DFT results

monoclinic CuAsSe$_2$ (Cm, no. 8) by r²SCAN+rVV10 => plasma frequency 0.86 eV, rms Fermi velocity 2.70 ×10⁵ m/s, resistivity times mean free path 197 ×10⁻¹⁶ Ω m², lowest plasma frequency 0.40 eV, highest plasma frequency 1.12 eV, resistivity times mean free path along best axis 117 ×10⁻¹⁶ Ω m²
Co4Ni5 (I4/mmm) by r2SCAN meta-GGA => plasma frequency 6.61 eV, rms Fermi velocity 4.35 ×10⁵ m/s, resistivity times mean free path 7.36 ×10⁻¹⁶ Ω m², lowest plasma frequency 6.58 eV, highest plasma frequency 6.62 eV, resistivity times mean free path along best axis 7.02 ×10⁻¹⁶ Ω m²
tetragonal Bi$_4$SnIn$_4$ (I4/m, no. 87) by r²SCAN+rVV10 => plasma frequency 6.15 eV, rms Fermi velocity 8.42 ×10⁵ m/s, resistivity times mean free path 11.7 ×10⁻¹⁶ Ω m², lowest plasma frequency 6.04 eV, highest plasma frequency 6.35 eV, resistivity times mean free path along best axis 11.5 ×10⁻¹⁶ Ω m²
orthorhombic Ga$_5$Cu$_6$La$_3$ (Immm, no. 71) by r2SCAN meta-GGA => plasma frequency 3.30 eV, rms Fermi velocity 3.45 ×10⁵ m/s, resistivity times mean free path 18.9 ×10⁻¹⁶ Ω m², lowest plasma frequency 2.92 eV, highest plasma frequency 3.68 eV, resistivity times mean free path along best axis 15.2 ×10⁻¹⁶ Ω m²
tetragonal Rh$_9$CrNb$_2$ (P4/mmm, no. 123) by r2SCAN meta-GGA => plasma frequency 4.46 eV, rms Fermi velocity 3.98 ×10⁵ m/s, resistivity times mean free path 10.8 ×10⁻¹⁶ Ω m², lowest plasma frequency 3.01 eV, highest plasma frequency 5.03 eV, resistivity times mean free path along best axis 8.56 ×10⁻¹⁶ Ω m²
monoclinic Ag$_8$Pd$_3$ (C2/m, no. 12) by r2SCAN meta-GGA => plasma frequency 6.35 eV, rms Fermi velocity 10.4 ×10⁵ m/s, resistivity times mean free path 13.2 ×10⁻¹⁶ Ω m², lowest plasma frequency 5.87 eV, highest plasma frequency 7.07 eV, resistivity times mean free path along best axis 11.0 ×10⁻¹⁶ Ω m²
orthorhombic Cu$_3$Pt$_3$Sc$_2$ (Pmmm, no. 47) by r2SCAN meta-GGA => plasma frequency 4.22 eV, rms Fermi velocity 4.73 ×10⁵ m/s, resistivity times mean free path 14.3 ×10⁻¹⁶ Ω m², lowest plasma frequency 3.79 eV, highest plasma frequency 4.44 eV, resistivity times mean free path along best axis 12.9 ×10⁻¹⁶ Ω m²
monoclinic Fe$_3$Mn$_4$Sc$_2$C$_3$ (C2/c, no. 15) by r2SCAN meta-GGA => plasma frequency 1.32 eV, rms Fermi velocity 1.33 ×10⁵ m/s, resistivity times mean free path 40.1 ×10⁻¹⁶ Ω m², lowest plasma frequency 1.10 eV, highest plasma frequency 1.47 eV, resistivity times mean free path along best axis 34.4 ×10⁻¹⁶ Ω m²
Mg2Pt5B (I4mm) by r2SCAN meta-GGA => plasma frequency 4.16 eV, rms Fermi velocity 5.35 ×10⁵ m/s, resistivity times mean free path 16.6 ×10⁻¹⁶ Ω m², lowest plasma frequency 3.86 eV, highest plasma frequency 4.30 eV, resistivity times mean free path along best axis 15.7 ×10⁻¹⁶ Ω m²
rhombohedral Sn$_4$ZnSb$_5$ (R3m, no. 160) by r²SCAN+rVV10 => plasma frequency 1.93 eV, rms Fermi velocity 4.37 ×10⁵ m/s, resistivity times mean free path 63.0 ×10⁻¹⁶ Ω m², lowest plasma frequency 1.87 eV, highest plasma frequency 1.95 eV, resistivity times mean free path along best axis 58.1 ×10⁻¹⁶ Ω m²
orthorhombic CrTiSi (Pnma, no. 62) by r2SCAN meta-GGA => plasma frequency 2.60 eV, rms Fermi velocity 2.51 ×10⁵ m/s, resistivity times mean free path 20.8 ×10⁻¹⁶ Ω m², lowest plasma frequency 1.02 eV, highest plasma frequency 4.19 eV, resistivity times mean free path along best axis 8.64 ×10⁻¹⁶ Ω m²
monoclinic Au$_5$Ag$_6$Mg (C2/m, no. 12) by r2SCAN meta-GGA => plasma frequency 7.06 eV, rms Fermi velocity 11.0 ×10⁵ m/s, resistivity times mean free path 11.3 ×10⁻¹⁶ Ω m², lowest plasma frequency 6.67 eV, highest plasma frequency 7.59 eV, resistivity times mean free path along best axis 10.0 ×10⁻¹⁶ Ω m²
La3Pd2Au9 (Immm) by r2SCAN meta-GGA => plasma frequency 3.33 eV, rms Fermi velocity 5.28 ×10⁵ m/s, resistivity times mean free path 25.2 ×10⁻¹⁶ Ω m², lowest plasma frequency 2.58 eV, highest plasma frequency 4.24 eV, resistivity times mean free path along best axis 15.8 ×10⁻¹⁶ Ω m²
rhombohedral Mn$_4$BiSe$_8$ (R-3m, no. 166) by r²SCAN+rVV10 => plasma frequency 1.97 eV, rms Fermi velocity 3.39 ×10⁵ m/s, resistivity times mean free path 46.1 ×10⁻¹⁶ Ω m², lowest plasma frequency 1.72 eV, highest plasma frequency 2.08 eV, resistivity times mean free path along best axis 40.8 ×10⁻¹⁶ Ω m²
orthorhombic Pt$_4$La$_3$P$_4$ (Immm, no. 71) by r2SCAN meta-GGA => plasma frequency 2.69 eV, rms Fermi velocity 4.07 ×10⁵ m/s, resistivity times mean free path 29.0 ×10⁻¹⁶ Ω m², lowest plasma frequency 1.66 eV, highest plasma frequency 3.13 eV, resistivity times mean free path along best axis 22.1 ×10⁻¹⁶ Ω m²
Sr2Au3GaAl4 (P-4m2) by r2SCAN meta-GGA => plasma frequency 5.15 eV, rms Fermi velocity 7.29 ×10⁵ m/s, resistivity times mean free path 14.2 ×10⁻¹⁶ Ω m², lowest plasma frequency 3.27 eV, highest plasma frequency 5.87 eV, resistivity times mean free path along best axis 11.0 ×10⁻¹⁶ Ω m²